a-SiO₂ with a low mass density, reaction Si-O + HCl → Si-Cl + H-O of one molecule with one Si-O bond, at one 1.64 Å bond picked for a low product, with the attacked Si bonded to 4 O, and the leaving O to 2 Si at an angle of 134° to the bond; r2SCAN on r2SCAN+rVV10 geometries (remark: not checked against measurements; the glass is a bond-switching model); energy of the pre-reaction complex relative to the gas-phase molecule and the bare glass -0.14 eV
bare, unpassivated (-111) surface of the monoclinic polymorph of HfO₂, F atom (in C2F3O2; bonded to C; one of 3 alike) of reacted CF3COOH (split into C2F3O2 (on Hf) and H (on O)), coverage 0.76 per nm²; HSE06 ΔSCF on r2SCAN+rVV10 geometries (remark: not checked against measurements; other products may be lower); F 1s binding energy shift relative to F bonded to C in gas-phase CF₃COOH -1.35 eV